Computed values

r²SCAN+rVV10 predicts that CoPSe (cobalt phosphoselenide) [Pbca, no. 61] has a net magnetic moment μ of 0.00 μ_B/atom. DFT-r2SCAN predicts that ZrNi3P3 [I4/mmm] has a ρ of 6.28 g/cm3, a ΔE vs. competing phases of 95 meV atom⁻¹, a cohesive energy of 5.02 eV/atom and a DOS(EF) of 0.38 per eV per atom.